At the LAK on r2SCAN geometries level, an O vacancy (charge +1; the missing O was bonded to 3 Ga; nearest metals Ga at 1.9 Å, Ga at 2.1 Å, Ga at 2.4 Å, Ga at 2.4 Å and Ga at 3.2 Å) in Ga-Zn-O in the amorphous phase (Ga:Zn at. ratio 5:1) (remark: not checked against measurements; a learned potential made the glass; this form is never the stable one in HSE06) shows a standard deviation of the whole ESR pattern from In, Ga and H hyperfine splittings of 57.8 mT, a standard deviation of the whole ESR pattern from In, Ga and H hyperfine splittings (without the nucleus that adds most) of 38.2 mT and a participation ratio of the spin (as a share of a cell of about 170 atoms) of 0.045.
According to HSE06 on r2SCAN geometries, an O vacancy (charge +1; the missing O was bonded to 3 In and 1 Ga; nearest metals In at 1.9 Å, In at 2.3 Å, In at 2.5 Å, Ga at 2.8 Å and In at 3.8 Å) in amorphous In-Ga-Zn-O (In:Ga:Zn = 3:2:1) (remark: not checked against measurements; a learned potential made the glass; it may ionize in a larger cell; this form is never the stable one in HSE06) has a standard deviation of the whole ESR pattern from In, Ga and H hyperfine splittings of 263.4 mT, a standard deviation of the whole ESR pattern from In, Ga and H hyperfine splittings (without the nucleus that adds most) of 76.0 mT and a participation ratio of the spin (as a share of a cell of about 170 atoms) of 0.054.
According to r2SCAN meta-GGA, an O vacancy (charge +1; the missing O was bonded to 2 Ga and 2 Zn; nearest metals Ga at 1.8 Å, Ga at 1.8 Å, Zn at 2.3 Å, Zn at 2.4 Å and Zn at 3.5 Å) in amorphous Ga-Zn oxide (Ga:Zn = 1:1) (remark: not checked against measurements; a learned potential made the glass; this form is never the stable one in HSE06) has a standard deviation of the whole ESR pattern from In, Ga and H hyperfine splittings of 77.8 mT, a standard deviation of the whole ESR pattern from In, Ga and H hyperfine splittings (without the nucleus that adds most) of 9.1 mT and a participation ratio of the spin (as a share of a cell of about 160 atoms) of 0.042.
According to r2SCAN meta-GGA, an O vacancy (charge +1; the missing O was bonded to 1 In and 3 Zn; nearest metals In at 2.0 Å, Zn at 2.4 Å, Zn at 2.5 Å, Zn at 2.7 Å and Zn at 3.7 Å) in amorphous In-Ga-Zn-O (In:Ga:Zn = 5:1:6) (remark: not checked against measurements; a learned potential made the glass; this form is never the stable one in HSE06) has a standard deviation of the whole ESR pattern from In, Ga and H hyperfine splittings of 467.3 mT, a standard deviation of the whole ESR pattern from In, Ga and H hyperfine splittings (without the nucleus that adds most) of 12.0 mT and a participation ratio of the spin (as a share of a cell of about 160 atoms) of 0.033.